Calculated properties

Nb6WFe (Amm2), on the lattice of V6WFe / DFT-HSE06 / electronic density of states near the Fermi level (within about 0.2 eV) 0.464 states/eV per atom
SrPtGa2Si (I4mm), at 5 GPa / DFT-r2SCAN / electronic density of states near the Fermi level (within about 0.2 eV) 0.360 states/eV per atom
orthorhombic CuNi₂AuIn₂ (No. 65), [001] axis strained uniaxially by +3% / DFT-PBEsol / electronic density of states near the Fermi level (within about 0.2 eV) 0.607 states/eV per atom / total energy per atom referenced to zero strain 7.271 meV per atom / uniaxial stress (+ tensile, − compressive) 4.707 GPa
cubic Mo₃Cu (No. 223) / DFT (LDA) / electronic density of states near the Fermi level (within about 0.2 eV) 0.839 states/eV per atom
monoclinic FePd₄Ni₄ (No. 12), under biaxial strain of +1% in the (100) plane / DFT-HSE06 (remark: doubtful: the cells may be in different spin or electronic states, so their differences needn't come from the stated change) / electronic density of states near the Fermi level (within about 0.2 eV) 0.303 states/eV per atom / degree of spin polarisation around E_F -47.66 % / largest single-site spin moment (m_max) 3.613 μ_B
hexagonal palladium monotelluride / AM05 / electronic density of states near the Fermi level (within about 0.2 eV) 0.525 states/eV per atom / Fermi-surface average of v_F 5.732 10⁵ m/s
trigonal Cd₂HgSSe₂ (No. 164) / AM05 / electronic density of states near the Fermi level (within about 0.2 eV) 0.340 states/eV per atom
tetragonal NaAu₅Zn (No. 119) / r²SCAN+rVV10 (remark: doubtful: the k-mesh, or the interpolation on it, may be too coarse) / electronic density of states near the Fermi level (within about 0.2 eV) 0.193 states/eV per atom
MgSc2Ir (P4/mmm), -0.5% biaxial strain in the (110) plane / DFT-PBEsol / electronic density of states near the Fermi level (within about 0.2 eV) 0.620 states/eV per atom / Fermi-surface average of v_F 3.886 10⁵ m/s / total energy per atom referenced to zero strain 0.435 meV per atom / mean in-plane stress σ_∥ (positive = tensile) -0.552 GPa
YRu (Pm-3m), -1.5% uniaxial strain along [111] / DFT-r2SCAN / electronic density of states near the Fermi level (within about 0.2 eV) 0.667 states/eV per atom / Fermi-surface average of v_F 6.905 10⁵ m/s / total energy per atom referenced to zero strain 1.184 meV per atom / uniaxial stress (+ tensile, − compressive) -1.452 GPa
Ni2CuIn4 (R-3m) / vdW-DF3-opt2 / electronic density of states near the Fermi level (within about 0.2 eV) 0.514 states/eV per atom
trigonal dititanium carbide (No. 164), at the lattice parameters of Zr₂C / DFT-PBEsol / electronic density of states near the Fermi level (within about 0.2 eV) 1.051 states/eV per atom / Fermi-surface average of v_F 2.020 10⁵ m/s
Fe3Ni (Immm), on the lattice of Fe3Pt / mBEEF / electronic density of states near the Fermi level (within about 0.2 eV) 0.748 states/eV per atom / Fermi-surface average of v_F 3.564 10⁵ m/s / degree of spin polarisation around E_F -60.55 % / largest single-site spin moment (m_max) 2.948 μ_B
hexagonal Fe₆InGaB (No. 174), FM / BEEF-vdW / electronic density of states near the Fermi level (within about 0.2 eV) 0.759 states/eV per atom / degree of spin polarisation around E_F -54.66 % / largest single-site spin moment (m_max) 2.477 μ_B
tetragonal ScHfBi (No. 139) / optPBE-vdW / electronic density of states near the Fermi level (within about 0.2 eV) 1.033 states/eV per atom
orthorhombic SrCaCu₂Al₆ (No. 38) / r²SCAN+rVV10 / electronic density of states near the Fermi level (within about 0.2 eV) 0.340 states/eV per atom
hexagonal AgAl₃ (No. 194), at the lattice parameters of RuAl₃ / WC / electronic density of states near the Fermi level (within about 0.2 eV) 0.440 states/eV per atom
hexagonal Ir₉Pt (No. 187) / DFT-PBEsol / electronic density of states near the Fermi level (within about 0.2 eV) 1.251 states/eV per atom
monoclinic Cd₃Sn₂Se₂Te₃ (No. 12), +1.5% equibiaxial strain in (001), other strain components zero / r²SCAN+SOC / electronic density of states near the Fermi level (within about 0.2 eV) 0.067 states/eV per atom
tetragonal NbTiMoCo (No. 99) / DFT (LDA) / electronic density of states near the Fermi level (within about 0.2 eV) 0.843 states/eV per atom / Fermi-surface average of v_F 2.491 10⁵ m/s
monoclinic In₄CaBi₂ (No. 12), at the lattice parameters of Li₄CaBi₂ / mTASK / electronic density of states near the Fermi level (within about 0.2 eV) 0.528 states/eV per atom
hexagonal Sc₃Sn₃Si₂ (No. 189) / DFT (LDA) / electronic density of states near the Fermi level (within about 0.2 eV) 0.589 states/eV per atom
cubic CuAl₃ (No. 221) / DFT (LDA) / electronic density of states near the Fermi level (within about 0.2 eV) 0.354 states/eV per atom / Fermi-surface average of v_F 12.50 10⁵ m/s
hexagonal Ta₄InSnC₂ (No. 187) / DFT-PBEsol / electronic density of states near the Fermi level (within about 0.2 eV) 0.430 states/eV per atom / Hill shear modulus 95.22 GPa / polycrystalline Young's modulus (Hill) 244.1 GPa / elastic stiffness constant C11 300.7 GPa / elastic stiffness constant C12 109.3 GPa / elastic stiffness constant C13 142.6 GPa